Simulation summary

When the Mn-decorated (10-11)[1-210] symmetric tilt grain boundary in hcp Ru (solute in place of Ru, solute density per area 7.6 nm⁻²) is calculated with PBEsol + Landauer transport (remark: the same calculation in r2SCAN missed its lab check on pure metals' clean boundaries; the functionals differ widely on the added resistance; what a magnetic solute adds depends strongly on the functional; the functionals differ on the solute's moment; may not be converged), the ΔRA relative to the clean boundary is 0.069 fΩ m², the RA is 0.352 fΩ m², the R̄ is 36.3 % and the area-normalized Landauer conductance is 1.030 ×10¹⁵ S/m².
We ran PBEsol with spin–orbit coupling + Landauer transport on Sc at the Σ5 (210)[001] symmetric tilt grain boundary in fcc Ir (solute in place of Ir, solute density per area 1.21 nm⁻²) (remark: the same calculation in r2SCAN missed its lab check on pure metals' clean boundaries; may not be converged) and found that its ΔRA relative to the clean boundary is 0.062 fΩ m², its RA is 0.559 fΩ m², its R̄ is 52.2 % and its area-normalized Landauer conductance is 0.9340 ×10¹⁵ S/m².
We ran PBEsol + Landauer transport on Cu substituting for Ru at the Σ3 (112)[1-10] symmetric tilt grain boundary in CsCl-type RuAl (solute coverage 2.29 atoms/nm²) (remark: the same calculation in r2SCAN missed its lab check on pure metals' clean boundaries; may not be converged) and found that its ΔRA relative to the clean boundary is 0.311 fΩ m², its RA is 0.933 fΩ m², its R̄ is 56.0 % and its area-normalized Landauer conductance is 0.6010 ×10¹⁵ S/m².
We ran LDA + Landauer transport on Mn at the fcc Cu Σ13(510)[001] STGB (solute in place of Cu, solute density per area 1.02 nm⁻²) (remark: the same calculation in r2SCAN missed its lab check on pure metals' clean boundaries; the functionals differ widely on the added resistance; what a magnetic solute adds depends strongly on the functional; may not be converged) and found that its ΔRA relative to the clean boundary is 0.035 fΩ m², its RA is 0.143 fΩ m², its R̄ is 14.0 % and its area-normalized Landauer conductance is 0.9750 ×10¹⁵ S/m².
We ran r²SCAN + Landauer transport on Ru substituting for Si at the (011) twin boundary in C54 TiSi2 (0.88 solute atoms per nm², with a the shortest axis and c the longest) (remark: this method missed its lab check on pure metals' clean boundaries; may not be converged) and found that its ΔRA relative to the clean boundary is 0.325 fΩ m², its RA is 1.15 fΩ m², its R̄ is 41.3 % and its area-normalized Landauer conductance is 0.3591 ×10¹⁵ S/m².
When Cu substituting for Sc at the Σ11 (113)[1-10] symmetric tilt grain boundary in L12 Al3Sc (solute coverage 1.81 atoms/nm²) is calculated with LAK + Landauer transport (remark: the same calculation in r2SCAN missed its lab check on pure metals' clean boundaries; may not be converged), the ΔRA relative to the clean boundary is -0.24 fΩ m², the RA is 1.54 fΩ m², the R̄ is 46.8 % and the area-normalized Landauer conductance is 0.3038 ×10¹⁵ S/m².
We ran PBEsol + Landauer transport on Zn at the Σ17 (530)[001] symmetric tilt grain boundary in bcc Mo (substituting for Mo, 3.46 solute atoms per nm²) (remark: the same calculation in r2SCAN missed its lab check on pure metals' clean boundaries; may not be converged) and found that its ΔRA relative to the clean boundary is 0.025 fΩ m², its RA is 0.836 fΩ m², its R̄ is 50.8 % and its area-normalized Landauer conductance is 0.6083 ×10¹⁵ S/m².
When the (011) twin boundary in MnP-type NiSi with interstitial oxygen (solute coverage 1.51 atoms/nm²) is calculated with r²SCAN + Landauer transport (remark: this method missed its lab check on pure metals' clean boundaries; may not be converged), the ΔRA relative to the clean boundary is -0.13 fΩ m², the RA is 1.71 fΩ m², the R̄ is 49.1 % and the area-normalized Landauer conductance is 0.2868 ×10¹⁵ S/m².
When B at the Σ3 (111)[1-10] symmetric tilt grain boundary in bcc W (interstitial, 1.44 solute atoms per nm²) is calculated with LAK + Landauer transport (remark: the same calculation in r2SCAN missed its lab check on pure metals' clean boundaries; may not be converged), the ΔRA relative to the clean boundary is -0.060 fΩ m², the RA is 1.62 fΩ m², the R̄ is 54.4 % and the area-normalized Landauer conductance is 0.3363 ×10¹⁵ S/m².
When P substituting for Ni at the Σ3 (112)[1-10] symmetric tilt grain boundary in CsCl-type NiAl (solute coverage 2.49 atoms/nm²) is calculated with r²SCAN + Landauer transport (remark: this method missed its lab check on pure metals' clean boundaries; may not be converged), the ΔRA relative to the clean boundary is 0.45 fΩ m², the RA is 0.741 fΩ m², the R̄ is 43.7 % and the area-normalized Landauer conductance is 0.5894 ×10¹⁵ S/m².
We ran PBEsol + Landauer transport on C at the Σ7 (321)[-111] symmetric tilt grain boundary in fcc Rh (interstitial, 1.23 solute atoms per nm²) (remark: the same calculation in r2SCAN missed its lab check on pure metals' clean boundaries; may not be converged) and found that its ΔRA relative to the clean boundary is -0.009 fΩ m², its RA is 0.498 fΩ m², its R̄ is 53.3 % and its area-normalized Landauer conductance is 1.071 ×10¹⁵ S/m².
We ran LAK + Landauer transport on substitutional Zn on the Si site at the (112)[1-10] symmetric tilt grain boundary of C11b MoSi2 (solute coverage 1.22 atoms/nm²) (remark: the same calculation in r2SCAN missed its lab check on pure metals' clean boundaries; may not be converged; sensitive to the cell, as the crystal has few channels) and found that its ΔRA relative to the clean boundary is 14.9 fΩ m², its RA is 31.3 fΩ m², its R̄ is 78.5 % and its area-normalized Landauer conductance is 0.02505 ×10¹⁵ S/m².